Computed values

compound, case, method, remark, result
OH-terminated amorphous SiO2 (4.1 OH nm⁻²), "Si atom (in Cl2Si; bonded to 2 Cl, and to 2 O of the surface) of the adsorbed product of the step O-H* + O-SiCl3* → (O)2SiCl2* + HCl (earlier: SiCl4 binds at O-H and loses Cl as HCl), coverage 0.69 × 10¹⁴ cm⁻²", r²SCAN on r²SCAN+rVV10 geometries, "one small patch, and a learned potential made the glass; the surface is metastable, as it has a lower form; the product may have lower forms", ground-state Bader charge of Si 3.08 e; q_Bader(Si) with the core hole (hole charge included) 2.94 e; change in adsorbate Bader electron population from the ground state to the core-hole state (overestimates electron transfer) 0.40
amorphous MoO3 with 4.1 OH per nm² (a model of molybdenum's native oxide), "reaction O-H* + Hf(NMe2)4 → O-Hf(NMe2)3* + HNMe2 (Hf(NMe2)4 = tetrakis(dimethylamido)hafnium) at a full inhibitor layer of (dimethylamino)trimethylsilane (bound by SiMe3(NMe2) + H* → SiC3H9* + C2H7N; 2.7 per nm²), less one molecule per cell,, 1.46 nm² cell", rev-vdW-DF2//r²SCAN+rVV10, "not checked against measurements; from a constrained structure, not a true saddle; its electronic state is in doubt; one patch of a glass that a learned potential made; the true top may be higher", apparent activation energy relative to the separated reactants -0.43 eV; activation barrier relative to the adsorbed state 0.73 eV
pristine TiN(100), "reaction [C4H9S]* + MoF6 → F* + [C4H9S]MoF5* at a full inhibitor layer of butanethiol (bound by BuSH → C4H9S* + ½ H2; 5.6 per nm²), A = 1.78 nm², P = 10 Pa", transition-state theory on rev-vdW-DF2//r²SCAN+rVV10, "not checked against measurements; from a constrained structure, not a true saddle; in the adsorbed product the ligand only bridges to the surface; other bonds change too; the reference layer relaxed to a lower form; the top may be a constrained point on the way into the layer; with estimated vibrations", log10(k_rev/s⁻¹) at 400 °C 1.0
"zirconium-substituted P21/c HfO2 (50% of cation sites) with the dopants filling adjacent cation planes in turn, the planes stacked along the polar phase's b axis", "relaxed lattice, Hf16Zr16O64 simulation cell", r²SCAN+rVV10, -, mass density 8.000 g/cm3; effective IR-active phonon frequency 348 cm^-1
amorphous InGaZnO4 (cooled at 3 K/ps), "O atom (neighbours Ga at 1.97 Å (which has 5 O), In at 2.14 Å (4 O), In at 2.24 Å (6 O), In at 2.42 Å (5 O); 4.18 Å from the defect) at an O vacancy holding one H (charge 0; as H on metal; the missing O was bonded to 2 In, 1 Ga and 1 Zn; nearest metals In at 1.6 Å, Ga at 2.3 Å, Zn at 2.3 Å, In at 2.4 Å and Ga at 3.4 Å)", LAK on r²SCAN geometries, not checked against measurements; a learned potential made the glass; it may ionize in a larger cell; this form is never the stable one in HSE06, Fermi contact coupling A_iso of ¹⁷O -41.8 MHz; ¹⁷O hyperfine coupling A_xx (smallest-magnitude principal value) -33.3 MHz; principal ¹⁷O HFCC (middle in magnitude) -33.5 MHz; principal ¹⁷O hyperfine coupling constant of largest magnitude -58.6 MHz
a-InGaZnO (In:Ga:Zn = 4:1:1), O atom (of those within 4 Å) whose 1s level changes most at an O vacancy (charge 0), r²SCAN ΔSCF, not checked against measurements; a learned potential made the glass; some sites may ionize in a larger cell; some sites aren't minima in HSE06; some sites include a lasting rearrangement of the glass, "average O 1s binding energy shift of 12 sites with respect to the O average in the defect-free film 0.10 eV; minimum ΔE_B(O 1s) over 12 sites, referenced to the mean for O in the defect-free film -0.77 eV; O 1s core-level binding energy shift relative to the O average in the defect-free film (maximum over 12 sites) 0.82 eV; 1σ scatter in ΔE_B(O 1s) over 12 sites 0.40 eV"
a-InGaZnO (In:Ga:Zn = 1:1:4), "Zn atom (bonded to 4 O; 3.71 Å from the defect) at an O vacancy holding one H (charge -1; as H on metal; the missing O was bonded to 1 Ga and 2 Zn; nearest metals Zn at 1.6 Å, Zn at 1.7 Å, Zn at 2.1 Å, Zn at 2.2 Å and Zn at 3.3 Å)", DFT-r2SCAN, "not checked against measurements; a learned potential made the glass; it may ionize in a larger cell; metals trap two of the electrons, and in HSE06 such forms are almost never as stable as charge +1; includes a lasting rearrangement of the glass; without the cell's charged background, about 0.2 eV higher per unit of positive charge; with the core hole its sign may differ", "initial-state ΔBE(Zn 1s) vs. the Zn mean in the defect-free film -0.47 eV; Zn 1s binding energy shift in the initial-state approximation, relative to the same atom without the defect -0.06 eV"
single Ti adatom at a close-packed step of Mo(110), -, r²SCAN+rVV10, this method missed its lab check on barriers; the slab's magnetism may be an artefact, "activation energy for adatom hopping on the upper terrace 0.389 eV; hopping activation energy along the base of the step 0.467 eV; step-down diffusion barrier via the hopping mechanism, relative to the upper-edge site 1.328 eV; Schwoebel barrier for hopping over the step edge (descent saddle less terrace saddle) 1.303 eV; E_ex for descent of the step (from the upper edge) 0.966 eV; Ehrlich–Schwoebel barrier for exchange (step-descent saddle energy minus terrace saddle energy) 0.941 eV"